Calculated properties

r2SCAN+rVV10 predicts that a 2-atom Rh cluster on α-cristobalite SiO2(101) with 4.9 single silanols per nm² (lowest form found, unreacted with the surface) (remark: this method missed its lab check; may include a change of the surface itself; rests on an intact structure that is metastable against reacting with the surface) has a binding energy per atom against isolated adatoms (positive if bound) of 0.66 eV and an energy to detach one atom as an isolated adatom of 1.32 eV.
r2SCAN+rVV10 predicts that cluster of 6 In atoms on Ru(0001) (lowest-energy isomer identified, without surface reaction) (remark: this method missed its lab check; a larger cell may hold a lower, longer shape; the program warned about an electronic state) has a binding energy per atom against isolated adatoms (positive if bound) of 0.17 eV and an energy to detach one atom as an isolated adatom of 0.39 eV.
r2SCAN+rVV10 predicts that Ag_6 cluster on the clean TiC(100) surface (lowest-energy isomer identified, without surface reaction) (remark: this method missed its lab check) has a binding energy per atom against isolated adatoms (positive if bound) of 0.65 eV, an energy to detach one atom as an isolated adatom of 0.95 eV, an energy per atom relative to the bulk metal of 0.70 eV, a binding energy per atom against free atoms (positive if bound) of 2.47 eV, an energy to split into adsorbed clusters of 4 and 2 atoms of 1.25 eV and an energy to split into adsorbed clusters of 3 and 3 atoms of 0.99 eV.
GGA-PBEsol gives Sn_2/hydroxylated α-Al2O3(0001) with 15.3 μ-OH per nm² (lowest-energy isomer identified, without surface reaction) (remark: the same calculation in r2SCAN+rVV10 missed its lab check) a binding energy per atom against isolated adatoms (positive if bound) of 0.93 eV and an energy to detach one atom as an isolated adatom of 1.87 eV.
GGA-PBEsol gives Ni 3-atom cluster on the bare (001) face of tetragonal W2N (β-Mo2N-type) (lowest-energy isomer identified, without surface reaction) (remark: the same calculation in r2SCAN+rVV10 missed its lab check; rests on an intact structure that is metastable against reacting with the surface; the surface is metastable, as it has a lower form) a binding energy per atom against isolated adatoms (positive if bound) of 0.02 eV, an energy to detach one atom as an isolated adatom of 0.54 eV, an energy per atom relative to the bulk metal of 0.20 eV and a binding energy per atom against free atoms (positive if bound) of 5.26 eV.
GGA-PBEsol gives a 2-atom Ru cluster on chlorinated monoclinic HfO2(-111), with 2.3 terminal Cl and 6.9 bridging Cl per nm² (minimum-energy geometry found, adsorbate–surface reaction allowed) (remark: the same calculation in r2SCAN+rVV10 missed its lab check; may include a change of the surface itself; it reacts with the surface, and a lower structure may well be missing) a binding energy per atom against isolated adatoms (positive if bound) of -0.03 eV, an energy per atom relative to the bulk metal of 3.00 eV and a binding energy per atom against free atoms (positive if bound) of 4.76 eV.
rev-vdW-DF2 predicts that the α-MoO3(010)-supported Ru_5 cluster (bare support) (lowest-energy isomer identified, without surface reaction) (remark: the same calculation in r2SCAN+rVV10 missed its lab check; may include a change of the surface itself) has a binding energy per atom against isolated adatoms (positive if bound) of 0.86 eV, an energy per atom relative to the bulk metal of 2.10 eV, a binding energy per atom against free atoms (positive if bound) of 5.06 eV and an energy to split into adsorbed clusters of 3 and 2 atoms of 0.49 eV.
GGA-PBEsol gives Ta_2 on TiN(111):O, with O in all sites of the next N layer (lowest-energy isomer identified, without surface reaction) (remark: the same calculation in r2SCAN+rVV10 missed its lab check; rests on an intact structure that is metastable against reacting with the surface; an idealized termination) a binding energy per atom against isolated adatoms (positive if bound) of -1.15 eV, an energy to detach one atom as an isolated adatom of -2.29 eV, an energy per atom relative to the bulk metal of 3.30 eV and a binding energy per atom against free atoms (positive if bound) of 5.63 eV.
r2SCAN+rVV10 predicts that a 3-atom Cu cluster on β-Si3N4(10-10) with 4.5 NH2 and 4.5 NH per nm² (lowest form found, unreacted with the surface) (remark: this method missed its lab check; may include a change of the surface itself) has a binding energy per atom against isolated adatoms (positive if bound) of 1.04 eV.
r2SCAN+rVV10 gives the Ru_n cluster (n = 4) adsorbed on a 1T-phase PtSe2 monolayer (lowest-energy isomer identified, without surface reaction) (remark: this method missed its lab check; rests on an intact structure that is metastable against reacting with the surface) a binding energy per atom against isolated adatoms (positive if bound) of 0.80 eV, an energy to detach one atom as an isolated adatom of 1.61 eV, an energy per atom relative to the bulk metal of 2.85 eV, a binding energy per atom against free atoms (positive if bound) of 3.82 eV and an energy to split into adsorbed clusters of 2 and 2 atoms of 2.95 eV.
rev-vdW-DF2 gives monolayer MoTe2 with an adsorbed Rh_2 cluster (lowest-energy isomer identified, without surface reaction) (remark: the same calculation in r2SCAN+rVV10 missed its lab check; an atom lies within the surface; a much lower form may have been missed) a binding energy per atom against isolated adatoms (positive if bound) of 0.78 eV, an energy to detach one atom as an isolated adatom of 1.55 eV, an energy per atom relative to the bulk metal of 1.96 eV and a binding energy per atom against free atoms (positive if bound) of 4.15 eV.
GGA-PBEsol gives a 2-atom Au cluster on monolayer WS2 (lowest form found, unreacted with the surface) (remark: the same calculation in r2SCAN+rVV10 missed its lab check) a binding energy per atom against isolated adatoms (positive if bound) of 1.08 eV, an energy to detach one atom as an isolated adatom of 2.17 eV, an energy per atom relative to the bulk metal of 1.74 eV and a binding energy per atom against free atoms (positive if bound) of 1.99 eV.
GGA-PBEsol gives a 5-atom Ru cluster on bare RuAl(110) (lowest form found, unreacted with the surface) (remark: the same calculation in r2SCAN+rVV10 missed its lab check) a binding energy per atom against isolated adatoms (positive if bound) of 0.46 eV, an energy to detach one atom as an isolated adatom of 0.52 eV, an energy per atom relative to the bulk metal of 1.18 eV, a binding energy per atom against free atoms (positive if bound) of 6.58 eV and an energy to split into adsorbed clusters of 3 and 2 atoms of 1.22 eV.
GGA-PBEsol predicts that 2-atom Cu cluster on F-covered Si(100)-(2×1), each dimer atom bearing one F (minimum-energy geometry found, adsorbate–surface reaction allowed) (remark: the same calculation in r2SCAN+rVV10 missed its lab check; an atom lies within the surface; includes the cost of raising sunken adatoms to the surface; it reacts with the surface, and a lower structure may well be missing) has a binding energy per atom against isolated adatoms (positive if bound) of 0.04 eV.
GGA-PBEsol predicts that cluster of 5 W atoms on Ag(111) (lowest-energy isomer identified, without surface reaction) (remark: the same calculation in r2SCAN+rVV10 missed its lab check; rests on an intact structure that is metastable against reacting with the surface) has a binding energy per atom against isolated adatoms (positive if bound) of 3.45 eV, an energy to detach one atom as an isolated adatom of 4.53 eV, an energy per atom relative to the bulk metal of 2.94 eV, a binding energy per atom against free atoms (positive if bound) of 6.20 eV and an energy to split into adsorbed clusters of 3 and 2 atoms of 4.17 eV.
r2SCAN+rVV10 predicts that a 6-atom W cluster on monolayer h-BN (lowest form found, unreacted with the surface) (remark: this method missed its lab check) has a binding energy per atom against isolated adatoms (positive if bound) of 4.18 eV, an energy to detach one atom as an isolated adatom of 5.79 eV, an energy per atom relative to the bulk metal of 3.83 eV, a binding energy per atom against free atoms (positive if bound) of 4.52 eV, an energy to split into adsorbed clusters of 4 and 2 atoms of 7.83 eV and an energy to split into adsorbed clusters of 3 and 3 atoms of 7.35 eV.
GGA-PBEsol predicts that cluster of 4 Cu atoms on Pt(111) (lowest-energy isomer identified, without surface reaction) (remark: the same calculation in r2SCAN+rVV10 missed its lab check) has a binding energy per atom against isolated adatoms (positive if bound) of 0.22 eV, an energy to detach one atom as an isolated adatom of 0.34 eV, an energy per atom relative to the bulk metal of 0.26 eV, a binding energy per atom against free atoms (positive if bound) of 3.82 eV and an energy to split into adsorbed clusters of 2 and 2 atoms of 0.64 eV.
r2SCAN+rVV10 gives a 5-atom Ti cluster on Ta(110) (lowest form found, unreacted with the surface) (remark: this method missed its lab check) a binding energy per atom against isolated adatoms (positive if bound) of 0.29 eV, an energy to detach one atom as an isolated adatom of 0.42 eV, an energy per atom relative to the bulk metal of -0.03 eV, a binding energy per atom against free atoms (positive if bound) of 4.91 eV and an energy to split into adsorbed clusters of 3 and 2 atoms of 0.62 eV.
rev-vdW-DF2 predicts that Pt_3 cluster on the clean GaAs(110) surface (minimum-energy geometry found, adsorbate–surface reaction allowed) (remark: the same calculation in r2SCAN+rVV10 missed its lab check; it reacts with the surface, and a lower structure may well be missing) has a binding energy per atom against isolated adatoms (positive if bound) of 0.63 eV and an energy per atom relative to the bulk metal of 0.27 eV.
RPBE gives Cu_5 cluster on the clean ZrN(100) surface (lowest-energy isomer identified, without surface reaction) (remark: the same calculation in r2SCAN+rVV10 missed its lab check; the flat form isn't level) a binding energy per atom against isolated adatoms (positive if bound) of 0.47 eV, an energy per atom relative to the bulk metal of 0.76 eV, a binding energy per atom against free atoms (positive if bound) of 2.28 eV and an energy to split into adsorbed clusters of 3 and 2 atoms of 1.36 eV.
GGA-PBEsol predicts that Ni_4 cluster on the clean AlN(10-10) surface (lowest-energy isomer identified, without surface reaction) (remark: the same calculation in r2SCAN+rVV10 missed its lab check) has a binding energy per atom against isolated adatoms (positive if bound) of 0.84 eV, an energy to detach one atom as an isolated adatom of 1.06 eV, an energy per atom relative to the bulk metal of 1.28 eV, a binding energy per atom against free atoms (positive if bound) of 4.17 eV and an energy to split into adsorbed clusters of 2 and 2 atoms of 1.13 eV.
HSE06+D3(BJ)//r2SCAN+rVV10 gives a 6-atom Ni cluster on bare MgO(100) (lowest form found, unreacted with the surface) (remark: the same calculation in r2SCAN+rVV10 missed its lab check; the program warned about an electronic state) a binding energy per atom against isolated adatoms (positive if bound) of 1.12 eV.
HSE06+D3(BJ)//r2SCAN+rVV10 predicts that a 4-atom Ta cluster on monolayer MoS2 (lowest form found, unreacted with the surface) (remark: the same calculation in r2SCAN+rVV10 missed its lab check; rests on an intact structure that is metastable against reacting with the surface) has a binding energy per atom against isolated adatoms (positive if bound) of 2.38 eV and a binding energy per atom against free atoms (positive if bound) of 5.43 eV.
RPBE gives 5-atom Al cluster on the Al(111) surface (lowest-energy isomer identified, without surface reaction) (remark: the same calculation in r2SCAN+rVV10 missed its lab check) a binding energy per atom against isolated adatoms (positive if bound) of 0.41 eV, an energy to detach one atom as an isolated adatom of 0.58 eV, an energy per atom relative to the bulk metal of 0.30 eV, a binding energy per atom against free atoms (positive if bound) of 2.86 eV and an energy to split into adsorbed clusters of 3 and 2 atoms of 0.77 eV.
rev-vdW-DF2 predicts that the Co_n cluster (n = 4) adsorbed on a 1T-phase HfS2 monolayer (lowest-energy isomer identified, without surface reaction) (remark: the same calculation in r2SCAN+rVV10 missed its lab check; the flat form isn't level) has a binding energy per atom against isolated adatoms (positive if bound) of -0.04 eV, an energy per atom relative to the bulk metal of 1.22 eV and a binding energy per atom against free atoms (positive if bound) of 3.95 eV.
GGA-PBEsol gives a 3-atom Ir cluster on monolayer MoSe2 (lowest form found, unreacted with the surface) (remark: the same calculation in r2SCAN+rVV10 missed its lab check; rests on an intact structure that is metastable against reacting with the surface) a binding energy per atom against isolated adatoms (positive if bound) of 1.04 eV and an energy to detach one atom as an isolated adatom of 2.53 eV.
r2SCAN+rVV10 gives Co_6 cluster on the clean distorted cubic TaN(100) surface (lowest-energy isomer identified, without surface reaction) (remark: this method missed its lab check; the slab's magnetism may be an artefact; a soft, vacancy-free slab, unlike the real crystal) a binding energy per atom against isolated adatoms (positive if bound) of 0.85 eV, an energy to detach one atom as an isolated adatom of 1.09 eV, a binding energy per atom against free atoms (positive if bound) of 3.72 eV, an energy to split into adsorbed clusters of 4 and 2 atoms of 1.47 eV and an energy to split into adsorbed clusters of 3 and 3 atoms of 1.34 eV.
r2SCAN+rVV10 predicts that cluster of 5 Mo atoms on Cu(111) (lowest-energy isomer identified, without surface reaction) (remark: this method missed its lab check) has a binding energy per atom against isolated adatoms (positive if bound) of 1.40 eV, an energy to detach one atom as an isolated adatom of 1.30 eV, an energy per atom relative to the bulk metal of 2.05 eV, a binding energy per atom against free atoms (positive if bound) of 3.94 eV and an energy to split into adsorbed clusters of 3 and 2 atoms of 1.14 eV.
GGA-PBEsol predicts that Ta_2 cluster on the clean TaC(100) surface (lowest-energy isomer identified, without surface reaction) (remark: the same calculation in r2SCAN+rVV10 missed its lab check) has a binding energy per atom against isolated adatoms (positive if bound) of 1.09 eV, an energy to detach one atom as an isolated adatom of 2.18 eV, an energy per atom relative to the bulk metal of 2.06 eV and a binding energy per atom against free atoms (positive if bound) of 6.87 eV.
RPBE gives Co_5/β-Mo2N(001) (bare surface) (lowest-energy isomer identified, without surface reaction) (remark: the same calculation in r2SCAN+rVV10 missed its lab check; rests on an intact structure that is metastable against reacting with the surface) a binding energy per atom against isolated adatoms (positive if bound) of 0.30 eV, an energy to detach one atom as an isolated adatom of 0.31 eV, an energy per atom relative to the bulk metal of 0.87 eV, a binding energy per atom against free atoms (positive if bound) of 3.48 eV and an energy to split into adsorbed clusters of 3 and 2 atoms of 0.92 eV.
r2SCAN+rVV10 predicts that cluster of 3 Mo atoms on Ti(0001) (lowest-energy isomer identified, without surface reaction) (remark: this method missed its lab check; rests on an intact structure that is metastable against reacting with the surface; the slab's magnetism may be an artefact) has a binding energy per atom against isolated adatoms (positive if bound) of 0.63 eV, an energy to detach one atom as an isolated adatom of 1.01 eV, an energy per atom relative to the bulk metal of 1.31 eV and a binding energy per atom against free atoms (positive if bound) of 4.68 eV.
RPBE gives a 4-atom Cu cluster on Co(0001) (lowest form found, unreacted with the surface) (remark: the same calculation in r2SCAN+rVV10 missed its lab check) a binding energy per atom against isolated adatoms (positive if bound) of 0.22 eV, an energy to detach one atom as an isolated adatom of 0.36 eV, an energy per atom relative to the bulk metal of 0.30 eV, a binding energy per atom against free atoms (positive if bound) of 2.74 eV and an energy to split into adsorbed clusters of 2 and 2 atoms of 0.55 eV.